Simulation summary

At the HSE06 level, InAl4N2As3 (R3m, #160) (in the unit cell of InGa4N2As3) shows an electronic density of states near the Fermi level (within about 0.2 eV) of 0.059 states/eV per atom.

At the TPSS level, TaRu (P4/mmm) (-0.5% biaxial strain in the (100) plane) shows an electronic density of states near the Fermi level (within about 0.2 eV) of 0.997 states/eV per atom, an average band velocity magnitude at EF of 4.845 10⁵ m/s, an elastic strain energy of 1.044 meV per atom and an average in-plane stress (tensile positive) of -1.881 GPa.

At the HSE06 level, Ga3BiTe2 (I4/mmm, #139) shows an electronic density of states near the Fermi level (within about 0.2 eV) of 0.315 states/eV per atom.

At the HSE06 level, CoPtNi3Al3 (Amm2) (+1.5% biaxial strain in the (010) plane, other dimensions held) shows an electronic density of states near the Fermi level (within about 0.2 eV) of 0.391 states/eV per atom, an elastic strain energy of 7.364 meV per atom and an average in-plane stress (tensile positive) of 6.196 GPa.

According to PBEsol, LaYSbP (R3m, #160) has an electronic density of states near the Fermi level (within about 0.2 eV) of 0.186 states/eV per atom, an average band velocity magnitude at EF of 5.577 10⁵ m/s, a Hill-averaged shear modulus GH of 39.64 GPa, an aggregate Young's modulus Y (VRH) of 100.4 GPa, an elastic stiffness coefficient c11 of 117.4 GPa and an elastic stiffness coefficient c12 of 38.66 GPa.

According to HSE06, GeTi2C2Sn (I-4m2) (on the lattice of GeSi2C2Sn) has an electronic density of states near the Fermi level (within about 0.2 eV) of 0.127 states/eV per atom.

According to BEEF-vdW, RhCo4Ga5 (P4/mmm, #123) (+1% strain along [001], no Poisson relaxation) has an electronic density of states near the Fermi level (within about 0.2 eV) of 0.514 states/eV per atom, a degree of spin polarisation around EF of 33.74 % and a max. atomic spin moment ms of 0.294 Bohr magnetons.

At the BLYP level, PdPt3In4 (Im-3m, #229) (+1.5% strain along [110], no Poisson relaxation) shows an electronic density of states near the Fermi level (within about 0.2 eV) of 0.377 states/eV per atom.

At the PBEsol level, Fe2Pt (P-3m1, #164) (at p = 20 GPa) shows an electronic density of states near the Fermi level (within about 0.2 eV) of 1.181 states/eV per atom, a degree of spin polarisation around EF of -69.11 % and a max. atomic spin moment ms of 2.724 Bohr magnetons.

According to optB88-vdW, Pd2TeSe6 (P-31m) (remark: doubtful) has an electronic density of states near the Fermi level (within about 0.2 eV) of 0.427 states/eV per atom.

According to r2SCAN, Li5AgSe4 (C2/m, #12) has an electronic density of states near the Fermi level (within about 0.2 eV) of 0.127 states/eV per atom.

At the LDA level, Fe2Co5Ni (I4/mmm, #139) shows an electronic density of states near the Fermi level (within about 0.2 eV) of 1.338 states/eV per atom, a degree of spin polarisation around EF of -16.51 %, a Hill-averaged shear modulus GH of 113.8 GPa, an aggregate Young's modulus Y (VRH) of 292.1 GPa, an elastic stiffness coefficient c11 of 408.4 GPa and an elastic stiffness coefficient c12 of 80.29 GPa.